Calculated properties

GGA-PBE gives Nb8C5 (R-3m, #166) an electronic density of states near the Fermi level (within about 0.4 eV) of 0.489 states/eV per atom.
MS2 gives rhombohedral antimony (initial space group R-3m) (remark: doubtful) an electronic density of states near the Fermi level (within about 0.4 eV) of 0.196 states/eV per atom.
PBE+D3(BJ) predicts that Na4Ga4SSe7 (P3m1, #156) has an electronic density of states near the Fermi level (within about 0.4 eV) of 0.772 states/eV per atom.
GGA-PBEsol gives Ti2Al3C4 (P63/mmc) (on the lattice of Zr2Al3C4) an electronic density of states near the Fermi level (within about 0.4 eV) of 0.189 states/eV per atom.
WC gives Chevrel-phase BaMo6S8 (ε_biax = +0.8% in the (0001) plane) (remark: doubtful) an electronic density of states near the Fermi level (within about 0.4 eV) of 0.485 states/eV per atom.
GGA-PBEsol gives IrIn3 (P4_2/mnm, #136) an electronic density of states near the Fermi level (within about 0.4 eV) of 0.318 states/eV per atom.
RPBE gives ordered MnS0.5Se0.5 (R-3m, #166) (ferromagnetic (10-10) sheets with alternating magnetization) an electronic density of states near the Fermi level (within about 0.4 eV) of 0.370 states/eV per atom and a largest local magnetic moment (spin contribution) of 4.204 μB.
r²SCAN gives ordered TiGe0.25Si1.75 (C2, #5) an electronic density of states near the Fermi level (within about 0.4 eV) of 0.324 states/eV per atom.
r²SCAN predicts that Tl8WSSe6 (P3m1, #156) has an electronic density of states near the Fermi level (within about 0.4 eV) of 0.431 states/eV per atom.
PBE+D3(BJ) predicts that SnMoSe4 (P2_1/m, #11) (+1.5% [010]/[100] shear strain) has an electronic density of states near the Fermi level (within about 0.4 eV) of 0.355 states/eV per atom, an energy difference ΔE with respect to the unstrained lattice of 0.669 meV atom⁻¹ and a τ of 0.616 GPa.
PBE+D3(BJ) predicts that NbTi2MoS8 (P-6m2, #187) (uniaxial strain ∥ [11-20]: +1.6%, transverse dimensions constant) has an electronic density of states near the Fermi level (within about 0.4 eV) of 0.412 states/eV per atom, an energy difference ΔE with respect to the unstrained lattice of 2.263 meV atom⁻¹ and an applied uniaxial stress (σ > 0 for tension) of 2.734 GPa.
PW91 predicts that Au3InBi4 (P-3m1, #164) has an electronic density of states near the Fermi level (within about 0.4 eV) of 0.428 states/eV per atom.
r2SCAN+rVV10 gives TaWN2 (Cm) an electronic density of states near the Fermi level (within about 0.4 eV) of 0.382 states/eV per atom.
LDA predicts that LiTa2O5 (Cmcm, #63) has an electronic density of states near the Fermi level (within about 0.4 eV) of 0.101 states/eV per atom.
GGA-PBE predicts that WGeSi (Ibam, #72) ([010] axis strained uniaxially by +1.2%) has an electronic density of states near the Fermi level (within about 0.4 eV) of 0.189 states/eV per atom.
GGA-PBEsol gives ordered Zr0.5Ti4.5Ge3 (Amm2, #38) (ε_biax = +1.6% in the (010) plane) an electronic density of states near the Fermi level (within about 0.4 eV) of 0.757 states/eV per atom, an energy difference ΔE with respect to the unstrained lattice of 5.594 meV atom⁻¹ and a half-trace of the in-plane stress tensor (compression negative) of 3.986 GPa.
AM05 predicts that orthorhombic TiNiSi (ε_biax = +3% in the (001) plane) has an electronic density of states near the Fermi level (within about 0.4 eV) of 0.597 states/eV per atom, an energy difference ΔE with respect to the unstrained lattice of 23.66 meV atom⁻¹ and a half-trace of the in-plane stress tensor (compression negative) of 9.087 GPa.
GGA-PBEsol predicts that Ge3Si2C (Cm, #8) (remark: doubtful: the cell's symmetry or starting geometry may have kept it from a lower structure) has an electronic density of states near the Fermi level (within about 0.4 eV) of 0.110 states/eV per atom.
GGA-PBE gives Ti3Ge2Si (P63/mmc) an electronic density of states near the Fermi level (within about 0.4 eV) of 0.386 states/eV per atom.
r²SCAN predicts that Co3Ni2Si10 (C2/m, #12) ([100] axis strained uniaxially by -3%) has an electronic density of states near the Fermi level (within about 0.4 eV) of 0.202 states/eV per atom, an energy difference ΔE with respect to the unstrained lattice of 10.18 meV atom⁻¹ and an applied uniaxial stress (σ > 0 for tension) of -8.911 GPa.
LDA gives Ga2NSb (P3m1) (on the lattice of Ga2NAs) an electronic density of states near the Fermi level (within about 0.4 eV) of 0.245 states/eV per atom.
GGA-PBEsol gives Ti3MoSi2C6 (C2) an electronic density of states near the Fermi level (within about 0.4 eV) of 0.447 states/eV per atom.
WC gives Fe6AuSn4 (R-3m, #166) an electronic density of states near the Fermi level (within about 0.4 eV) of 0.661 states/eV per atom, a spin polarization ratio near the Fermi energy of -29.60 % and a largest local magnetic moment (spin contribution) of 2.129 μB.
GGA-PBE predicts that ordered W0.125Mo0.875N (P2/m, #10) (biaxially strained by +1% in the (100) plane, cell otherwise fixed) has an electronic density of states near the Fermi level (within about 0.4 eV) of 0.498 states/eV per atom, an energy difference ΔE with respect to the unstrained lattice of 5.254 meV atom⁻¹ and a half-trace of the in-plane stress tensor (compression negative) of 8.462 GPa.
GGA-PBEsol predicts that Ti5S8 (C2/m, #12) (ε_biax = +1.2% in the (001) plane) has an electronic density of states near the Fermi level (within about 0.4 eV) of 0.548 states/eV per atom, an energy difference ΔE with respect to the unstrained lattice of 1.796 meV atom⁻¹ and a half-trace of the in-plane stress tensor (compression negative) of 1.850 GPa.
RPBE gives HfTiVN3 (C2/m, #12) an electronic density of states near the Fermi level (within about 0.4 eV) of 0.481 states/eV per atom, a spin polarization ratio near the Fermi energy of 14.88 % and a largest local magnetic moment (spin contribution) of 1.185 μB.
LDA predicts that NbSeTe (P-6m2) (P-6m2 order with 35% unlike pairs) (remark: doubtful) has an electronic density of states near the Fermi level (within about 0.4 eV) of 0.797 states/eV per atom.
LDA gives CuFe4AlSe8 (F-43m) (on the lattice of CuCo4AlSe8) an electronic density of states near the Fermi level (within about 0.4 eV) of 0.800 states/eV per atom, a spin polarization ratio near the Fermi energy of -51.83 % and a largest local magnetic moment (spin contribution) of 1.014 μB.
GGA-PBEsol predicts that VO2(B) (C2/m) (+2% biaxial strain in the (100) plane) has an electronic density of states near the Fermi level (within about 0.4 eV) of 0.435 states/eV per atom, a spin polarization ratio near the Fermi energy of 86.61 % and a largest local magnetic moment (spin contribution) of 1.197 μB.
optB88-vdW gives ZrTi6PtSi8 (Pm, #6) ([001] axis strained uniaxially by +0.75%) an electronic density of states near the Fermi level (within about 0.4 eV) of 0.523 states/eV per atom.
RPBE predicts that a sheet of VTe2 has an electronic density of states near the Fermi level (within about 0.4 eV) of 0.702 states/eV per atom, a spin polarization ratio near the Fermi energy of 3.81 % and a largest local magnetic moment (spin contribution) of 0.736 μB.
GGA-PBEsol gives ordered FeAs0.5Sb0.5 (Amm2, #38) (ε_biax = +3% in the (001) plane) an electronic density of states near the Fermi level (within about 0.4 eV) of 1.029 states/eV per atom, a spin polarization ratio near the Fermi energy of -40.17 %, a largest local magnetic moment (spin contribution) of 1.475 μB, an energy difference ΔE with respect to the unstrained lattice of 17.98 meV atom⁻¹ and a half-trace of the in-plane stress tensor (compression negative) of 6.229 GPa.